Computed values

At the r2SCAN+D3(BJ) level, C7NH3S (P1) shows a lattice constant c of 12.21 Å, a mean distance to the nearest neighbour of 1.248 Å and a mean distance from S to its 2 nearest neighbours of 1.742 Å.
At the HSE06+D3 level, TeP2O6ClF (P3) (remark: doubtful: two programs disagree under rev-vdW-DF2) shows a lattice constant c of 8.089 Å.
According to r2SCAN, Ni substituting for Ir in Sr2IrGe (R3m) (25% Ni) (remark: doubtful) has a lattice constant c of 24.83 Å.
According to r2SCAN, a phosphorus dopant on an oxygen site (site 2 of 2) in Ba3Fe2O5Te (P4/mmm) (1 in every 15 substituted) (remark: not the ground state) has a lattice constant c of 12.29 Å, a mean distance from the doped site to its 2 nearest neighbours of 2.262 Å and a change in volume per atom of 4.240 %.